We ran HSE06 on an O vacancy near the SiO2/Si0.75Ge0.25(110) interface, Si0.75Ge0.25 coherently strained to Si (d = 4.7 Å from interface 2 into a-SiO2, local coordination 2 × Si) (remark: one site in one model; one charge is only metastable; this method missed its lab check) and found that its ε(+2/0) − E_VBM, Si0.75Ge0.25 is -1.25 eV, its energy from the +2/0 defect transition level up to the Si0.75Ge0.25 CBM is 2.14 eV, its (+2/0) charge transition level above the VBM of amorphous SiO2 is 2.61 eV, its depth of the (+2/0) defect level below the conduction band edge of amorphous SiO2 is 4.86 eV, its ε(+1/0) − E_VBM, Si0.75Ge0.25 is -2.83 eV and its energy from the +1/0 defect transition level up to the Si0.75Ge0.25 CBM is 3.72 eV.